Computed values

Task: estimate the ωB97X-D3(BJ) result for gaseous [(GaBr3)2]⁻ (doublet, rearranged, anion of: gallium tribromide dimer).
Answer: Ga–Ga separation 2.644 Å and d_min(Ga–Br) 2.311 Å